Computed values

SrAg2Y (Fm-3m) by DFT-PBEsol -> formation enthalpy -0.21 eV/atom
Au3Al2RhS6 (C2/m) by DFT-r2SCAN -> formation enthalpy -0.79 eV/atom